DFT results

- H-terminated Si(111) (one H per top-layer Si atom), C atom (in CHF2; bonded to H and 2 F, and to Si of the surface) of reacted CF2 (turned into CHF2 (with H from the slab, on Si)), areal coverage of 0.87 per square nanometer: PBEsol ΔSCF on r²SCAN+rVV10 geometries (remark: not checked against measurements; other products may be lower) C 1s binding energy shift relative to C bonded to 2 F in gas-phase CF2 -5.14 eV
- oxygen-deficient wurtzite ZnO (2.08% of O sites vacant, no charge compensation), mechanically free, Zn48O47 cell, homogeneous polarity inversion along the layered hexagonal pathway: r2SCAN (remark: not checked against measurements) transition-state energy for polarization switching, relative to the initial polar state 121.1 meV per formula unit, energy offset of the reversed-polarization state from the starting state, without dopant migration 0.0 meV per formula unit, half of the polarisation reversal 2P_s along the c-axis 85.5 μC cm⁻²
- hydroxyl-covered monoclinic HfO2(-111) with OH densities of 2.3 nm⁻² (terminal) and 2.3 nm⁻² (bridging), surface Hf atom (bonded to 6 O, and to N of the adsorbate; 1.5 Å below the adsorbate-free surface's top heavy atom) beside the adsorbed product of the step O-Hf(NEt2)3* + H2O → O-Hf(NEt2)2(OH)* + HNEt2 (earlier: Hf(NEt2)4 binds at O-H and loses NEt2 as HNEt2), areal coverage of 0.76 per square nanometer: HSE06 ΔSCF on r²SCAN+rVV10 geometries (remark: its lab check passed, but had no case like this; the product may have lower forms; less sure for a transition metal in a compound) Hf 4f7/2 chemical shift referenced to the substrate's own Hf 4f7/2 line 0.14 eV
- amorphous ternary oxide containing indium and gallium in a mole ratio of 2 to 1, O atom (bonded to 2 In and 1 Ga; 3.91 Å from the defect) at interstitial H (charge -1; as a hydroxyl; nearest metals In at 2.4 Å, In at 2.5 Å, In at 2.6 Å, Ga at 2.8 Å and In at 3.1 Å): HSE06 on r²SCAN geometries (remark: such values missed their lab check; a learned potential made the glass; the structure isn't a minimum in HSE06; it may ionize in a larger cell; metals trap two of the electrons, and in HSE06 such forms are almost never as stable as charge +1) oxygen-17 quadrupolar coupling C_Q 5.08 MHz
- amorphous ternary oxide containing indium and gallium in a mole ratio of 3 to 1, 12 O atoms (those within 4 Å of the defect) at an O vacancy holding one H (charge +1; as H on metal; the missing O was bonded to 3 In; nearest metals In at 2.0 Å, In at 2.1 Å, In at 2.2 Å, In at 3.7 Å and In at 3.7 Å): r2SCAN (remark: not checked against measurements; a learned potential made the glass; without the cell's charged background, about 0.2 eV higher per unit of positive charge) average initial-state O 1s core-level binding energy shift relative to the same atoms in the defect-free structure 0.21 eV
- iron–ruthenium neutral-atom pair in isolation, lowest electronic state found, interaction energy divided by the bare nuclear Coulomb repulsion: scalar-relativistic r²SCAN (remark: not checked against measurements) screening function Φ(R = 0.6 Å) 0.0363, screening function Φ(R = 0.7 Å) 0.0227, screening function Φ(R = 0.8 Å) 0.0145, screening function Φ(R = 0.9 Å) 0.00943, screening function Φ(R = 1 Å) 0.00617, screening function Φ(R = 1.1 Å) 0.00396
- SiF2 over a complete fcc-hollow H adlayer on Ru(0001), adsorbed without dissociation, 0.99/nm²: r²SCAN+rVV10 (remark: a bond of the surface opens) closest bonding distance of adsorbate Si to surface Ru 2.31 Å, closest bonding distance of adsorbate Si to surface H 1.71 Å, largest Si-F bond length change upon adsorption -0.006 Å
- gas-phase dissociative ionization e⁻ + AlMe3(NH3) → AlMe2(NH3)⁺ + CH3 + 2 e⁻: ωB97M-V//ωB97X-D3(BJ) (remark: not checked against measurements) thermochemical threshold at 0 K 8.53 eV
- amorphous ternary oxide containing indium and gallium in a mole ratio of 1 to 5, O atom (bonded to 4 Ga; 2.81 Å from the defect) at interstitial H (charge -1; as a hydroxyl; nearest metals Ga at 2.4 Å, Ga at 2.4 Å, In at 2.5 Å, In at 2.6 Å and Ga at 3.0 Å): LAK on r²SCAN geometries (remark: such values missed their lab check; a learned potential made the glass; metals trap two of the electrons, and in HSE06 such forms are almost never as stable as charge +1) oxygen-17 quadrupolar coupling C_Q -3.09 MHz
- BaCu4As2 (No. 166), relaxed using the r2SCAN functional: LAK + Boltzmann transport with a constant mean free path (remark: the same calculation in r2SCAN missed its lab check) ordinary low-field Hall coefficient RH for B ∥ a at 295 K (negative for electrons) -12.8 ×10⁻¹⁰ m³/C, low-field ordinary RH (295 K, H ∥ c) 7.16 ×10⁻¹⁰ m³/C, orientationally averaged weak-field ordinary Hall coefficient at 295 K -6.13 ×10⁻¹⁰ m³/C
- reaction Co(NO)* → Co* + NO* on Co/Si-terminated CoSi(100) precovered with 15.4 Si per nm², cell cross-section 1.17 nm^2: harmonic transition-state theory on r²SCAN+rVV10//rev-vdW-DF2 (remark: the same calculation in rev-vdW-DF2 missed its lab check on clean surfaces' barriers; the surface itself rearranges; the layer rearranges into a higher form than its reference, and a lower one may exist; the energy of spin polarization is rev-vdW-DF2's; the program warned about an electronic state; the slab's lower magnetic state isn't used) log10 of the reverse rate constant in s⁻¹ at 300 °C, per site at unit coverages -4.4
- bare Cu(111) versus dried amorphous SiO2, with strained, exposed Si and 1.4 free OH per nm², initial uptake of (cyclopentadienyl)tris(dimethylamido)hafnium with no inhibitor, precursor gas at 10 Pa: transition-state theory on r²SCAN+rVV10 (no better than guessing on published processes) (remark: this method missed its lab check on sticking probabilities; first steps on ideal surfaces, not a film's selectivity; one patch of a glass that a learned potential made; the slab has a lower form; this approach missed its lab check on selectivity; uptake on Cu(111) may be too high; uptake on dried SiO2 may be too high) log10 of the uptake rate on Cu(111) over that on dried SiO2 (150 °C) 0.0, log10 of the uptake rate on Cu(111) over that on dried SiO2 (250 °C) -0.1, log10 of the uptake rate on Cu(111) over that on dried SiO2 (350 °C) -0.8